First-principles data

## (2×1)-reconstructed Ge(100) surface with one OH/H pair on every dimer and all OH on the same side of the row, etch step (*Ge)2(*GeH)Ge(OH) + HBr(g) → (*Ge)2GeBr(OH) + *GeH2 (HBr breaking the Ge-Ge dimer bond), Ge centre, initial d(Ge–O) = 1.80 Å, d(Ge–Ge) = 2.44, 2.45, 2.51 Å, breaking the bond initially 2.51 Å long, 1.28 nm² cell
r2SCAN+rVV10 results
Ge-Br distance at the transition state (a bond that the reaction forms): 3.27 Å
Ge-H distance at the transition state (a bond that the reaction forms): 1.76 Å
Br-H distance at the transition state (a bond that the reaction breaks): 2.03 Å
Ge-Ge distance at the transition state (a bond that the reaction breaks): 3.04 Å
lower bound on the transition state's imaginary frequency: 503 cm-1